Calculated properties

palladium(II) bromide (PdBr2) (space group C2/c)
functional: GW (G0W0 from PBE)
computed bandgap energy: 1.66 eV

HfPbN2 (space group Ima2)
functional: optB88-vdW
computed bandgap energy: 2.21 eV